First-principles data

compound, space group, case, functional, remark, result
Sr3ZrSn2O9, Cmmm, -, PW91, -, volume per atom 14 Å3/atom
BiTeI, P6_3mc, "S_I center, 1 out of 8", PBE+D3, "doubtful: the moment doesn't fit the electron count, so bands are partly filled on this k-mesh", net spin magnetisation per cell 0.889 μ_B; largest atomic spin magnetic moment 0.305 μ_B
Hf3SSe5, Cm, "2D sheet, 3-layer slab", r2SCAN+D3(BJ), doubtful, E_vac − E_CBM 5.0 eV
ZnSiN2, R3m, "Al_Si center, (0001) biaxial strain ε∥ = -1.6% (ordered-cell indexing), 1 of 7 sublattice sites", PBE, -, energy of substitution -0.8 eV
HfZrO4, P2_1, -, PBEsol, -, highest Gamma-point phonon wavenumber of the calculated cell 753.8 1/cm
SrB6, Pm-3m, "(110) slab, film 14.8 angstroms in thickness", PBE, doubtful: the cell isn't fully relaxed, surface energy per unit area 2.9 J/m2
Nb2AsP, Imm2, "Si_As center, 1 out of 9", r2SCAN, -, cell parameter a 3.378 Å; unit cell dimension b 3.420 Å; unit-cell parameter c 11.59 Å; average distance from the impurity site to the 6 nearest atoms 2.599 Å; atomic volume change ΔΩ/Ω0 -0.207 %
Cd2Mn3Te5, R3m, "(11-20) slab, film 9.0 angstroms in thickness", PET-OMat-S (machine-learned potential), not the ground state, surface energy per unit area 0.2 J/m2
3R-MoS2, -, "2D sheet, 3-layer slab", r2SCAN+rVV10, -, theoretical Eg 1.1 eV
NaBiTe2, R-3m, "(11-20) surface, 6.8 Å film", SevenNet-l3i5 (machine-learned potential), -, surface energy per unit area 0.4 J/m2
GaAlO3, R-3, "Pb_Ga center, 1 out of 8", PBE, -, cell parameter a 4.996 Å; unit-cell parameter c 13.56 Å; average distance from the impurity site to the 6 nearest atoms 2.294 Å; atomic volume change ΔΩ/Ω0 3.750 %
Sc4In3N7, Cm, -, PBEsol, -, cell parameter a 5.595 Å; unit cell dimension b 3.230 Å; unit-cell parameter c 18.34 Å
RhTaO4, I41md, "(110) surface, 7.1 Å film", BLYP, -, ionisation energy 6.4 eV
YNiAl, P31m, "Li_Ni center (9-fold site), 1 out of 9", PBEsol, -, density of states within about 0.4 eV of the Fermi energy 0.736 states/eV per atom
CaF2-type CoSi2, -, "neutral Co_Si center, Co-rich environment, 24 atoms per supercell", SevenNet-l3i5 (machine-learned potential), -, formation energy E_f 0.6 eV
SnGe3, Pmn2_1, "As_Sn center (site 1 of 2), 1 out of 8", r2SCAN+D3(BJ), -, energy of substitution 0.3 eV
Mo2SSe3, P3m1, "Nb_Mo center (next to 6 Se), dopant: Nb, 12.5%", PBE, doubtful, net spin magnetisation per cell 0.000 μ_B; largest atomic spin magnetic moment 0.000 μ_B
GaAl3P3As, R3m, "(11-20) slab, film 3.9 angstroms in thickness", HSE06, -, theoretical Eg 2.8 eV
chalcopyrite CuGaSe2, I-42d, "(110) surface, 9.8 Å film", PBEsol, -, ionisation energy 5.2 eV
Ti5Ge3, P6_3/mcm, "neutral C_i center, calculated in a cell of 32 atoms", PBEsol, -, density of states within about 0.4 eV of the Fermi energy 0.702 states/eV per atom
RuNiAl2, P4/mmm, "(110) slab, film 10.5 angstroms in thickness", PBE, doubtful: it includes the strain energy of another functional's geometry, surface energy per unit area 1.9 J/m2
MoReS2Te2, Cm, -, optB86b-vdW, doubtful: it includes the strain energy of another functional's geometry, formation energy from the elements -0.3 eV/atom
BaSr2O3, P-3m1, "(10-10) slab, film 12.8 angstroms in thickness", PBEsol, -, surface energy per unit area 1.3 J/m2
rhombohedral Bi2Se3, R-3m, "2D sheet, 1L", PBE+D3(BJ)+SOC, doubtful: it includes the strain energy of another functional's geometry, formation energy from the elements -0.3 eV/atom